Calculated properties

- Hf4ZrC5 (C2/m), (110) surface, 12.3 Å film: r2SCAN meta-GGA (remark: doubtful: it includes the strain energy of another functional's geometry) surface energy 3.79 J/m²
- (001)-oriented rutile tin(IV) oxide surface (P4_2/mnm), film thickness 9.6 Å: DFT (PBEsol) surface energy 1.96 J/m²
- (001)-oriented C11b tungsten silicide surface, film thickness 7.8 Å: DFT (PBEsol) surface energy 2.76 J/m²
- cubic MgO (magnesium monoxide) (Fm-3m), (001) surface, film thickness 4.3 Å: PBE+D4 (remark: doubtful: it includes the strain energy of another functional's geometry) surface energy 1.14 J/m² [expt.: surface energy 1.2 J/m² ((001) face, extrapolated to 0 K)]
- W2MoSi6 (C2/m), (100) surface, 11.8 Å film: SevenNet-l3i5 (machine-learned potential) surface energy 2.41 J/m²
- (110)-oriented monoclinic Nb6C5 surface, film thickness 4.5 Å: PET-OMAD-S (machine-learned potential) surface energy 2.85 J/m²
- (001)-oriented orthorhombic TaNb2Al9 surface (Immm), film thickness 17.2 Å: DFT (PBEsol) surface energy 2.14 J/m²
- (11-20)-oriented trigonal InAlPSb surface (P3m1), film thickness 6.4 Å: PET-OMat-S (machine-learned potential) surface energy 0.32 J/m²
- (110)-oriented zinc-blende gallium monophosphide surface, film thickness 15.4 Å: PBE+D4 (remark: doubtful: it includes the strain energy of another functional's geometry) surface energy 1.10 J/m² [expt.: surface energy 1.9 J/m² (zinc-blende, (110) face)]
- hexagonal Ni3N (trinickel nitride) (P6_322), (11-20) surface, film thickness 11.5 Å: MACE-MPA-0 (machine-learned potential) surface energy 2.12 J/m²
- (100)-oriented orthorhombic ordered GaP0.8Sb0.2 surface (Imm2), film thickness 6.0 Å: MACE-MPA-0 (machine-learned potential) surface energy 0.63 J/m²
- (11-20)-oriented trigonal InAl2P3 surface (P3m1), film thickness 7.9 Å: PBE+D3 (remark: doubtful: it includes the strain energy of another functional's geometry) surface energy 0.92 J/m²
- (010)-oriented monoclinic Pb3Se2Te surface (P2_1/m), film thickness 6.6 Å: DFT (PBE) (remark: doubtful: it includes the strain energy of another functional's geometry) surface energy 0.47 J/m²
- tiemannite (mercury(II) selenide), (110) surface, film thickness 4.4 Å: PBE+D3(BJ) (remark: doubtful: it includes the strain energy of another functional's geometry) surface energy 0.25 J/m²
- (010)-oriented orthorhombic IrPd2 surface (Cmmm), film thickness 17.4 Å: PET-OMat-S (machine-learned potential) surface energy 2.31 J/m²
- (11-20)-oriented theta-tantalum(III) nitride surface, film thickness 4.4 Å: DFT (PBE) surface energy 3.16 J/m²
- (100)-oriented tetragonal ordered Cd0.2Hg0.8S surface (I-4m2), film thickness 8.5 Å: DFT (PBE) surface energy 0.19 J/m²
- (101)-oriented tetragonal NiRu surface (P4/mmm), film thickness 8.5 Å: DFT (PBE) surface energy 2.02 J/m²
- monoclinic BiS2 (bismuth disulfide) (C2/m), (001) surface, film thickness 4.4 Å: PET-MAD-S 1.6 (machine-learned potential) surface energy 0.12 J/m²
- (100)-oriented monoclinic RbAuI3 surface (C2/m), film thickness 11.7 Å: MACE-MPA-0 (machine-learned potential) surface energy 0.09 J/m²
- (11-20)-oriented trigonal CaTiO2Te surface (P3m1), film thickness 3.7 Å: DFT (PBE) surface energy 0.26 J/m²
- (010)-oriented orthorhombic NbWMo surface (Fmm2), film thickness 11.3 Å: DFT (PBE) (remark: doubtful: it includes the strain energy of another functional's geometry) surface energy 2.81 J/m²
- (110)-oriented C1b NiMnSb surface, film thickness 10.3 Å: DFT-LDA (remark: doubtful: it includes the strain energy of another functional's geometry) surface energy 1.73 J/m²
- (100)-oriented orthorhombic ordered PbS0.5Se0.5 surface (Pmn2_1), film thickness 4.3 Å: DFT-LDA (remark: doubtful: it includes the strain energy of another functional's geometry) surface energy 0.34 J/m²